Computed values

At the B2GP-PLYP-D3(BJ)//ωB97X-D3(BJ) level, gaseous BFCl2 (name: dichlorofluoroborane) shows a vertical IE of 12.08 eV and an adiabatic ionization energy of 11.71 eV.

At the r2SCAN-D4//ωB97X-D3(BJ) level, gaseous SH(NEt2) (name: (diethylamido)hydridosulfur) (remark: not checked against measurements) shows a vertical IE of 8.65 eV, an adiabatic ionization energy of 7.32 eV, an adiabatic electron affinity for forming the anion as weakly bound fragments of 0.49 eV and a VDE (anion optimizes to a loose complex of fragments) of 2.57 eV.

According to r2SCAN-D4//ωB97X-D3(BJ), gaseous IrCp(C2Me2) (name: (2-butyne)(cyclopentadienyl)iridium) (remark: not checked against measurements) has a vertical IE of 7.40 eV, an adiabatic ionization energy of 7.01 eV, an adiabatic EA of -0.01 eV and a VDE (anion) of 0.20 eV.

According to r2SCAN-D4//ωB97X-D3(BJ), gaseous TiCl(NH2)3 (name: triamidochlorotitanium) (remark: not checked against measurements) has a vertical IE of 9.10 eV, an adiabatic ionization energy of 8.37 eV, an electron affinity (vertical) of -0.04 eV, an adiabatic EA of 0.47 eV and a VDE (anion) of 0.99 eV.